| Crystal | Symmetry | Case | Functional | Remark | Result |
|---|---|---|---|---|---|
| Na5LiSe6 | P-62m | at 4.5 GPa | GGA-PBEsol | - | change in volume -12.13 % |
| SrCoSeO2 | P4/mmm | on the lattice of SrCoSO2 | GGA-PBEsol | - | largest spin moment on one atom 1.810 μB |
| HfZrSnO6 | P3m1 | at 5 GPa | GGA-PBE | - | theoretical band gap 2.68 eV |
| cubic perovskite SrHfO₃ | - | - | TPSS | - | volume 14.1 Å³ per atom |
| MgAlSe2I | P2/m | - | GW (G0W0@PBE) | - | theoretical smallest direct gap 2.470 eV |
| orthorhombic Al₂AsSbO₈ | P222 | - | PBE+D3 | - | theoretical band gap 2.45 eV |
| rhombohedral Al₂NP | R3m | - | LAK | doubtful: the gap is so narrow that the bands may be inverted | mean electron effective mass 0.23 electron masses |
| tetragonal magnesium copper tin telluride (MgCu₂SnTe₄) | I4̄ | ε_[001] = -1.5%, uniaxial | GGA-PBEsol | - | energy relative to the unstrained cell 0.659 meV/atom; uniaxial stress, positive in tension -0.455 GPa |